First-principles data

Formula  Symmetry  Case  Functional  avg. NN distance r_NN [Å]  Film thickness measured between the outermost atomic centers [Å]  Shortest interatomic contact [Å]
Hf2Co2Zn  No. 71  (100) surface plane, thickness t = 8.0 Å  DFT (r2SCAN)  2.426  6.253  2.250